Simulation summary

According to r2SCAN, the ordered TlCl0.6Br0.4 (010) surface [C2/m] (slab thickness = 6.6 Å) has an ionization energy of 5.77 eV.
At the BEEF-vdW level, the ordered PbSe0.8Te0.2 (100) surface [I4/mmm] (slab thickness = 8.7 Å) shows an ionization energy of 4.81 eV.
At the HSE06 level, the ordered PbS0.5Se0.5 (110) surface [I41/amd] (slab thickness = 4.2 Å) shows an ionization energy of 5.18 eV.
According to PBEsol, the (10-10) surface of beta-SrCN2 [R-3m] (5.7 Å film) has an ionization energy of 3.88 eV.
At the LDA level, the Pb3SnSe4 (100) surface [I4/mmm] (slab thickness = 6.1 Å) shows an ionization energy of 4.58 eV.
At the HSE06+D3 level, a two-dimensional (2D) nanosheet of HfZrSnSe6 [R3] (2-layer) shows an ionization energy of 6.40 eV.
At the HSE06 level, the BeZnTe2 (010) surface [Pna21] (slab thickness = 16.5 Å) shows an ionization energy of 5.70 eV.
At the HSE06 level, the NaMoF6 (001) surface [Fm-3m] (slab thickness = 8.3 Å) (remark: doubtful: this k-mesh is coarse for a metal) shows an ionization energy of 7.49 eV.
At the PBEsol level, the (100) surface of Ga5P3As2 [C2] (17.5 Å film) shows an ionization energy of 4.90 eV.
Experiment gives Te (P3121) an ionisation energy of 4.9 eV (sum of gap and electron affinity). At the WC level, the trigonal Te (0001) surface (slab thickness = 11.9 Å) shows an ionization energy of 5.30 eV.
According to HSE06, the ordered BaSe0.5Te0.5 (110) surface [P4/mmm] (slab thickness = 13.5 Å) has an ionization energy of 4.84 eV.
At the PBEsol level, the YSeF (11-20) surface [P63/mmc] (slab thickness = 9.9 Å) shows an ionization energy of 6.28 eV.